Computed values

At the r2SCAN level, an O atom (bonded to 1 In and 3 Zn; to 1 In and 2 Zn without the defect; 2.38 Å from the defect) at an O vacancy holding two H (charge 0; as two H on metals; the missing O was bonded to 1 In, 1 Ga and 1 Zn; nearest metals Ga at 1.8 Å, Zn at 2.2 Å, In at 2.3 Å, Zn at 2.8 Å and Ga at 3.6 Å) in amorphous InGaZnO4 (remark: not checked against measurements; a learned potential made the glass; includes a lasting rearrangement of the glass; with the core hole its sign may differ) shows an initial-state chemical shift of the O 1s binding energy from its mean in the defect-free film of 0.44 eV and a change in the atom's initial-state O 1s binding energy on introducing the defect of 0.75 eV.